When Ta substituting for Nb (site 2 of 2) in Nb2Mo2S3Se5 [P3m1] (1 in 6) is calculated with TM, the near-Fermi-level density of states (DOS, window half-width ≈ 0.4 eV) is 0.437 states/eV per atom.

We ran v2-sregTM on cubic La2IrPd [Fm-3m] and found that its near-Fermi-level density of states (DOS, window half-width ≈ 0.4 eV) is 0.615 states/eV per atom.

When monoclinic MnAu7 [C2/m] is calculated with DFT (LDA), the near-Fermi-level density of states (DOS, window half-width ≈ 0.4 eV) is 0.341 states/eV per atom, the electron spin polarization in an energy window around E_F is -15.15 % and the largest single-site spin moment (m_max) is 3.838 μB.

We ran DFT (r2SCAN) on cubic Pd3PtIn4 [Im-3m] and found that its near-Fermi-level density of states (DOS, window half-width ≈ 0.4 eV) is 0.311 states/eV per atom and its formation energy referenced to the Pm-3m phases of PdIn and PtIn is -5.534 meV per atom.

When Zr4NiCu [P4/mcc] is calculated with DFT (r2SCAN), the near-Fermi-level density of states (DOS, window half-width ≈ 0.4 eV) is 1.114 states/eV per atom.

When a neutral P vacancy (site 2 of 4) in HfZr3P4 [P3m1] (32-atom cell) is calculated with hybrid DFT (HSE06), the near-Fermi-level density of states (DOS, window half-width ≈ 0.4 eV) is 0.296 states/eV per atom.

We ran DFT-PBEsol on Rh substituting for Sc in rock-salt ScSe [Fm-3m] (1 in 16) and found that its near-Fermi-level density of states (DOS, window half-width ≈ 0.4 eV) is 0.555 states/eV per atom.

When Ge substituting for S in 2H-TaS2 [P63/mmc] (1 in 16) is calculated with rev-vdW-DF2, the near-Fermi-level density of states (DOS, window half-width ≈ 0.4 eV) is 0.630 states/eV per atom.

When an Al atom occupying a W lattice site (Al_W) (next to 3 S and 3 Te) in trigonal ordered TaWS3.5Te0.5 [P3m1] (1-in-8 replacement) is calculated with rVV10, the near-Fermi-level density of states (DOS, window half-width ≈ 0.4 eV) is 0.448 states/eV per atom.

We ran hybrid DFT (HSE06) on a Cd atom occupying a Nb lattice site (Cd_Nb) in C15 NbCr2 (1-in-8 replacement) and found that its near-Fermi-level density of states (DOS, window half-width ≈ 0.4 eV) is 0.528 states/eV per atom.

When orthorhombic BaMg2AgSi [Fmm2] is calculated with DFT (r2SCAN), the near-Fermi-level density of states (DOS, window half-width ≈ 0.4 eV) is 0.423 states/eV per atom.

We ran WC on monoclinic ordered LaZnAl0.75In0.25 [Pm] and found that its near-Fermi-level density of states (DOS, window half-width ≈ 0.4 eV) is 0.620 states/eV per atom.

When a neutral Ru antisite on the Al site (Ru_Al) (next to 10 Al and 1 Ru) in orthorhombic RuNiAl12 [Amm2] (periodic cell with 42 atoms) is calculated with v2-sregTM, the near-Fermi-level density of states (DOS, window half-width ≈ 0.4 eV) is 0.369 states/eV per atom.

We ran mBEEF on Mo substituting for Ta in Ta2RhC [R-3m] (1 in 14) and found that its near-Fermi-level density of states (DOS, window half-width ≈ 0.4 eV) is 0.544 states/eV per atom.

We ran HSE12 on a neutral P antisite on the As site (P_As) (next to 2 Nb and 4 Ta) in monoclinic Ta2Nb4As3P3 [Cm] (periodic cell with 36 atoms) and found that its near-Fermi-level density of states (DOS, window half-width ≈ 0.4 eV) is 0.148 states/eV per atom.

We ran hybrid DFT (HSE06) on monoclinic Ag4In5 [C2/m] and found that its near-Fermi-level density of states (DOS, window half-width ≈ 0.4 eV) is 0.276 states/eV per atom.

We ran TM on a Ga atom occupying an Al lattice site (Ga_Al) in L12 TiAl3 (1-in-48 replacement) and found that its near-Fermi-level density of states (DOS, window half-width ≈ 0.4 eV) is 0.531 states/eV per atom.

When ScPt2Zn [I-4m2] is calculated with DFT (LDA), the near-Fermi-level density of states (DOS, window half-width ≈ 0.4 eV) is 0.337 states/eV per atom.

We ran hybrid DFT (HSE06) on a Co atom occupying a Cu lattice site (Co_Cu) (site 4 of 4) in monoclinic Mo3Cu4Al4 [Cm] (1-in-12 replacement) and found that its near-Fermi-level density of states (DOS, window half-width ≈ 0.4 eV) is 0.305 states/eV per atom.

When tetragonal Cs2TaCl4I2 [I4/mmm] is calculated with r2SCAN+SOC (remark: doubtful: a missing or small moment may come from starting with too little spin, or none), the near-Fermi-level density of states (DOS, window half-width ≈ 0.4 eV) is 0.621 states/eV per atom.

We ran DFT (LDA) on a neutral Mo vacancy (V_Mo) in trigonal ZrMoSeTe3 [P3m1] (periodic cell with 24 atoms) and found that its near-Fermi-level density of states (DOS, window half-width ≈ 0.4 eV) is 0.665 states/eV per atom.

When orthorhombic Ti3WSi8 [C222] is calculated with hybrid DFT (HSE06), the near-Fermi-level density of states (DOS, window half-width ≈ 0.4 eV) is 0.265 states/eV per atom.

When a N atom occupying an O lattice site (N_O) (site 6 of 8) in monoclinic Hf2WTiO8 [Pm] (1-in-16 replacement) is calculated with hybrid DFT (HSE06), the near-Fermi-level density of states (DOS, window half-width ≈ 0.4 eV) is 0.046 states/eV per atom, the electron spin polarization in an energy window around E_F is 99.48 %, the net spin magnetisation per cell is 1 μB and the largest single-site spin moment (m_max) is 0.588 μB.

We ran hybrid DFT (HSE06) on an In atom occupying a Ge lattice site (In_Ge) in tetragonal ordered Pt2Ge0.5Si0.5 [P4/mmm] (1-in-4 replacement) and found that its near-Fermi-level density of states (DOS, window half-width ≈ 0.4 eV) is 0.239 states/eV per atom.